zincblende gallium monoarsenide [F-43m, #216], vacancy–H defect pair (v_As–H_i), total magnetic moment 1 μB for q = +1 and 0 μB for q = 0 | HISS + one-dimensional multiphonon theory with HSE06 coupling (remark: one charge is never the lowest (negative U); one vibration describes it poorly; such values missed their lab check badly, and real capture can be far faster) | hole trapping cross-section at room temperature, direct multiphonon mechanism, trap charge 0 before capture 5.2e-15 cm²
cubic Sc2O3 [Ia-3], N on O's site, net spin 1 μB at charge +4 and 2 μB at charge +3, in a metastable form at charge +3 | HSE06 + one-dimensional multiphonon theory (remark: it has rearranged away from the named sites; one charge is never the lowest (negative U); a lower electronic state was found; from an extrapolated curve; other routes probably dominate; such values missed their lab check badly, and real capture can be far faster) | direct NMP electron capture cross section, 300 K, charge state +4 4.1e-17 cm² | direct NMP electron capture cross section, 150 K, charge state +4 2.4e-17 cm² | direct NMP electron capture cross section, 450 K, charge state +4 1e-16 cm² | Cn (300 K, direct multiphonon capture, defect charge q = +4 before capture) 4.6e-10 cm³/s | Ea of the electron capture cross section around 300 K, defect initially in charge state +4 0.05 eV